| Crystal | Space group | System | Theory | Remark | Result | expt. |
|---|---|---|---|---|---|---|
| Mg₃Bi₂S₂Cl₈ | C2/m | - | rev-vdW-DF2 | doubtful | harmonic average of the effective mass of holes over crystal directions 2.206 mₑ | - |
| C8H6CrSe4 | P-1 | - | r²SCAN+rVV10 | doubtful | harmonic average of the effective mass of holes over crystal directions 2.413 mₑ | - |
| Bi2Te2ICl | P3m1 | - | GLLB-SC | - | harmonic average of the effective mass of holes over crystal directions 1.102 mₑ | - |
| CaInCl₃ | R3m | - | TASK | doubtful | harmonic average of the effective mass of holes over crystal directions 3.014 mₑ | - |
| Sr₃NbN₃ | Cmcm | cell parameters taken from Ca₃NbN₃ | r2SCAN | doubtful | harmonic average of the effective mass of holes over crystal directions 1.481 mₑ | - |
| cesium manganese bromide | Pm3̄m | cell parameters taken from CsMnCl₃ | PBEsol | - | harmonic average of the effective mass of holes over crystal directions 0.582 mₑ; largest local spin magnetic moment μ_spin 3.980 μ_B | unstrained CsMnBr3 (CsNiCl3 type, P63/mmc): ordered moment = 3.5 μB (for Mn, 4.5 K) |
| SrCu₃InSe₄ | Ama2 | - | PBEsol | - | harmonic average of the effective mass of holes over crystal directions 0.485 mₑ | - |
| Ca₂SF₂ | P3̄m1 | - | TASK | doubtful | harmonic average of the effective mass of holes over crystal directions 1.276 mₑ | - |
| Mg₂Ta₂O₇ | C2/m | uniaxial strain ∥ [100]: -1% | PBEsol | - | harmonic average of the effective mass of holes over crystal directions 1.605 mₑ; median photon energy of the optical transitions 8.391 eV; elastic strain energy 0.644 meV/atom; axial stress under uniaxial loading (tensile positive) -1.499 GPa | - |
| AsS₂ | C2/m | uniaxial strain ∥ [010]: -1% | r²SCAN+D3(BJ) | - | harmonic average of the effective mass of holes over crystal directions 0.409 mₑ; elastic strain energy 0.634 meV/atom; axial stress under uniaxial loading (tensile positive) -0.832 GPa | - |
| Br₃F | Cmc2₁ | 4 GPa | LDA | - | harmonic average of the effective mass of holes over crystal directions 1.470 mₑ | - |
| PdGeS₂Se | C2/m | +0.75% isotropic strain within the (010) plane | rev-vdW-DF2 | - | harmonic average of the effective mass of holes over crystal directions 1.251 mₑ; elastic strain energy 0.201 meV/atom; mean in-plane stress (negative in compression) 0.289 GPa | - |
| Mg2Lu2O5 | P63/mmc | - | PBEsol | - | harmonic average of the effective mass of holes over crystal directions 1.493 mₑ; modulus of rigidity (Hill average) 53.49 GPa; modulus of elasticity (Hill average) 141.5 GPa; stiffness matrix element C11 226.8 GPa; stiffness matrix element C12 140.2 GPa | - |
| C₆H₆Br₂N₂O | P1̄ | - | LDA | doubtful | harmonic average of the effective mass of holes over crystal directions 4.430 mₑ | - |
| ZnS | P3m1 | -1.6% biaxial strain in the (11-20) plane | PBEsol | - | harmonic average of the effective mass of holes over crystal directions 0.387 mₑ; elastic strain energy 4.733 meV/atom; mean in-plane stress (negative in compression) -2.246 GPa | unstrained ZnS (phase not stated): hole mass = 0.59 m_e |
| CsGaTe₂ | Ama2 | - | PBEsol | - | harmonic average of the effective mass of holes over crystal directions 0.571 mₑ | - |